Q: What does r²SCAN give for rhombohedral Fe4CoGa2(01-18) [R-3m]?
A: The work function Φ is 4.23 eV.